Task: estimate the r²SCAN-D4/SMD//B3LYP-D4 result for Si-O bond breaking by NH3(aq) in SiO2 modeled as a Si(OSiH3)F2-OSiH3 cluster (associative pathway, 3 additional explicit waters, etchant concentration 1 mol/L) (remark: this method missed its lab check).
Answer: Gibbs energy barrier at 25 °C (largest rise from the reactants or any minimum reached first, even off the path) 68.9 kJ/mol and log10 of the Eyring rate per bond in s⁻¹ (25 °C, 1 mol/L of etchant) 0.7

Task: estimate the ωB97M-V/C-PCM//B3LYP-D4 result for the oxidation of the Si–Ge bond in the SiGe cluster model SiH3-GeH3 by HO2⁻ in water (3 more waters included explicitly, 1 mol dm⁻³ etchant, oxidation proceeds stepwise) (remark: this method missed its lab check; ωB97M-V's barriers for Ge and SiGe are far above those from measured etch rates).
Answer: Gibbs energy barrier at 25 °C (largest rise from the reactants or any minimum reached first) 40.4 kJ/mol and log10 of the Eyring rate per bond in s⁻¹ (25 °C, 1 mol/L of etchant) 5.7

Q: What does r²SCAN-D4/SMD//B3LYP-D4 give for the aqueous cleavage of the Si-O bond of Si(OH)2-O in the ring Si(OH)2O(Si(OH)2O)2 (a cluster model of strained SiO2) by water (helped by H3PO4) (associative pathway, 3 additional explicit waters, etchant concentration 1 mol/L) (remark: this method missed its lab check)?
A: The Gibbs energy barrier at 25 °C (largest rise from the reactants or any minimum reached first) is 55.7 kJ/mol and the log10 of the Eyring rate per bond in s⁻¹ (25 °C, 1 mol/L of etchant) is 3.0.

Task: estimate the ωB97M-V/C-PCM//B3LYP-D4 result for the aqueous cleavage of the Si-N bond of Si(NH2)2-NH in the ring Si(NH2)2NH(SiH2NH) (a cluster model of silicon nitride) by HF with H3O⁺ (3 additional explicit water molecules, 1 M preassociated etchant, associative pathway) (remark: this method missed its lab check; ωB97M-V's Si-N barriers are far below those from measured etch rates).
Answer: Gibbs energy barrier at 25 °C (largest rise from the reactants or any minimum reached first) 17.6 kJ/mol and log10 of the Eyring rate per bond in s⁻¹ (25 °C, 1 mol/L of preassociated etchant) 9.7

Q: What does ωB97M-V/SMD//B3LYP-D4 give for the aqueous cleavage of the Si-N bond of SiF2-NH in the ring SiF2NH(SiH2NH)2 (a cluster model of silicon nitride) by F⁻ (associative pathway, 3 additional explicit waters, etchant concentration 1 mol/L) (remark: this method missed its lab check; ωB97M-V's Si-N barriers are far below those from measured etch rates)?
A: The Gibbs energy barrier at 25 °C (largest rise from the reactants or any minimum reached first) is 71.8 kJ/mol, the log10 of the Eyring rate per bond in s⁻¹ (25 °C, 1 mol/L of etchant) is 0.2 and the log10 of the second-order Eyring rate constant per bond in L mol⁻¹ s⁻¹ (25 °C, dilute limit) is 0.2.

Task: estimate the PBE0-D3(BJ)/SMD//B3LYP-D4 result for B-N bond breaking by F⁻(aq) in SiBN modeled as a B(OH)2-NHSiH3 cluster (associative pathway, 3 additional explicit waters, etchant concentration 1 mol/L) (remark: this method missed its lab check).
Answer: Gibbs energy barrier at 25 °C (largest rise from the reactants or any minimum reached first) 69.1 kJ/mol and log10 of the Eyring rate per bond in s⁻¹ (25 °C, 1 mol/L of etchant) 0.7

Q: What does ωB97M-V/SMD//B3LYP-D4 give for the aqueous oxidation of the Si-H bond of Si(OSiH3)3-H (a cluster model of silicon's native oxide) by peracetic acid with HF (3 additional explicit water molecules, 1 M preassociated etchant, stepwise oxidation) (remark: this method missed its lab check)?
A: The Gibbs energy barrier at 25 °C (largest rise from the reactants or any minimum reached first) is 114.9 kJ/mol and the log10 of the Eyring rate per bond in s⁻¹ (25 °C, 1 mol/L of preassociated etchant) is -7.3.

Task: estimate the DLPNO-CCSD(T)/CBS//B3LYP-D4 plus ωB97M-V/SMD solvation result for the aqueous oxidation of the Si-H bond of Si(NH2)3-H (a cluster model of hydrogen-rich nitride or polysilazane) by H2O2 (3 more waters included explicitly, 1 mol dm⁻³ etchant, oxidation proceeds stepwise) (remark: this method missed its lab check; probably overstates the barrier, as another protonated group would leave first).
Answer: Gibbs energy barrier at 25 °C (largest rise from the reactants or any minimum reached first) 71.7 kJ/mol and log10 of the Eyring rate per bond in s⁻¹ (25 °C, 1 mol/L of etchant) 0.2

Task: estimate the ωB97M-V/SMD//B3LYP-D4 result for the breaking of the boron–oxygen bond of B(OH)2–OSi(OH)3, a molecular model of borosilicate glass, by solvent water with the aid of H2SO4 (associative alternative to the most favorable pathway found, 1 M etchant as a preformed complex, 3 added explicit waters) (remark: this method missed its lab check).
Answer: Gibbs energy barrier at 25 °C (largest rise from the reactants or any minimum reached first) 60.2 kJ/mol

Q: What does ωB97M-V/C-PCM//B3LYP-D4 give for the Si(NH2)(OH)2-OSiH3 + HF2⁻ reaction in water (Si–O cleavage, silicon oxynitride cluster model) (3 extra explicit H2O, [etchant] = 1 M, associative alternative to the lowest pathway found) (remark: this method missed its lab check)?
A: The Gibbs energy barrier at 25 °C (largest rise from the reactants or any minimum reached first) is 65.8 kJ/mol.

Q: What does ωB97M-V/SMD//B3LYP-D4 give for the aqueous oxidation of the Si-Ge bond of SiH2(GeH3)-GeH3 (a cluster model of SiGe) by ClO⁻ (3 further explicit waters, etchant at 1 mol/L, multistep oxidation) (remark: this method missed its lab check; ωB97M-V's barriers for Ge and SiGe are far above those from measured etch rates)?
A: The Gibbs energy barrier at 25 °C (largest rise from the reactants or any minimum reached first) is 60.3 kJ/mol, the log10 of the Eyring rate per bond in s⁻¹ (25 °C, 1 mol/L of etchant) is 2.2 and the log10 of the second-order Eyring rate constant per bond in L mol⁻¹ s⁻¹ (25 °C, dilute limit) is 2.2.

Q: What does PBE0-D3(BJ)/SMD//B3LYP-D4 give for the aqueous oxidation of the Si-Si bond of SiH2-Si on an edge of a ten-atom cage cut from silicon and capped with H, as on a (100) face (a cluster model of silicon) by peracetic acid (3 further explicit waters, etchant at 1 mol/L, one-step oxidation) (remark: this method missed its lab check)?
A: The Gibbs energy barrier at 25 °C (largest rise from the reactants or any minimum reached first) is 105.6 kJ/mol and the log10 of the Eyring rate per bond in s⁻¹ (25 °C, 1 mol/L of etchant) is -5.7.

Task: estimate the PBE0-D3(BJ)/SMD//B3LYP-D4 result for Si-Ge bond breaking by HF(aq) in SiGe modeled as a SiH(GeH3)(SiH3)-GeH3 cluster (associative pathway, 3 additional explicit waters, etchant concentration 1 mol/L) (remark: this method missed its lab check; ωB97M-V's barriers for Ge and SiGe are far above those from measured etch rates).
Answer: Gibbs energy barrier at 25 °C (largest rise from the reactants or any minimum reached first) 113.1 kJ/mol and log10 of the Eyring rate per bond in s⁻¹ (25 °C, 1 mol/L of etchant) -7.0

Q: What does ωB97M-V/C-PCM//B3LYP-D4 give for Si–N bond rupture upon HCl attack on the silicon nitride model compound Si(NH2)3-N(SiH3)2 in aqueous media (explicit solvation by 3 extra waters, 1 molar etchant in preassociated form, direct channel, not via an adduct) (remark: this method missed its lab check; probably overstates the barrier, as another protonated group would leave first; ωB97M-V's Si-N barriers are far below those from measured etch rates)?
A: The Gibbs energy barrier at 25 °C (largest rise from the reactants or any minimum reached first, even off the path) is 175.0 kJ/mol and the log10 of the Eyring rate per bond in s⁻¹ (25 °C, 1 mol/L of preassociated etchant) is -17.9.

Task: estimate the ωB97M-V/C-PCM//B3LYP-D4 result for the aqueous cleavage of the Ge-Si bond of Ge(OSiH3)2(SiH3)-SiH3 (a cluster model of SiGe under its native oxide) by HF (associative pathway, 3 additional explicit waters, etchant concentration 1 mol/L) (remark: this method missed its lab check; ωB97M-V's barriers for Ge and SiGe are far above those from measured etch rates).
Answer: Gibbs energy barrier at 25 °C (largest rise from the reactants or any minimum reached first) 171.0 kJ/mol and log10 of the Eyring rate per bond in s⁻¹ (25 °C, 1 mol/L of etchant) -17.2

Task: estimate the LC-ωPBE-D3(BJ)/SMD//B3LYP-D4 result for the aqueous cleavage of the Si-O bond of Si(OH)-O at a corner of the cage Si4O6, whose other corners bear H (a cluster model of SiO2) by HF (3 further explicit waters, etchant at 1 mol/L, associative path) (remark: this method missed its lab check).
Answer: Gibbs energy barrier at 25 °C (largest rise from the reactants or any minimum reached first) 45.3 kJ/mol and log10 of the Eyring rate per bond in s⁻¹ (25 °C, 1 mol/L of etchant) 4.9